| compound | space group | system | functional | remark | result | experimental value |
|---|---|---|---|---|---|---|
| PtCuAsS2 | #36 | Sb substituting for Pt (Sb_Pt), 1/6 substitution | DFT-r2SCAN | - | substitutional energy 2.21 eV | - |
| Hf4P2SeS3Cl2 | - | 2D sheet | DFT-PBEsol | - | mean nearest-neighbor separation 2.530 Å; out-of-plane distance between the outermost atoms 3.161 Å; lattice parameter a 7.276 Å; cell parameter along the b axis 12.65 Å; mean separation ⟨d⟩ between sulfur and its 3 closest neighbors 2.533 Å; mean separation ⟨d⟩ between selenium and its 3 closest neighbors 2.624 Å | - |
| ordered Hf0.875Zr0.125C | #12 | - | DFT-PBE | - | lattice parameter a 10.41 Å; cell parameter along the b axis 4.655 Å; length of lattice vector c 9.311 Å; angle β between the conventional lattice vectors a and c 116.6 degrees | - |
| HfNI | - | neutral Hf vacancy in a sheet, under -2% of biaxial strain in its plane, 24-atom cell | DFT-PBEsol | doubtful | vacuum work function 5.56 eV | - |
| CuO | P42/mmc | (101) surface, 5.1 Å film | DFT-PBE | - | vacuum work function 5.56 eV | CuO (C2/c): work function = 5.34 eV (photoemission) |
| ordered Sb2Se1.5Te1.5 | #2 | neutral Te vacancy (V_Te) (6-fold site), 30 atoms per supercell, pure elements as reference | PET-MAD-S 1.6 (machine-learned potential) | doubtful: it includes the strain energy of another functional's geometry | formation energy E_f 1.13 eV | - |
| W2Mo2SSe7 | #156 | neutral Se antisite on the Mo site (Se_Mo) (site 2 of 2), simulation box of 36 atoms | PBE+D3(BJ) | - | calculated energy gap between occupied and unoccupied states 0.000 eV | - |
| LaOs4As12 | #204 | neutral As vacancy (V_As), simulation box of 34 atoms | optB88-vdW | - | density of states within about 0.4 eV of the Fermi energy 0.222 states/eV per atom | - |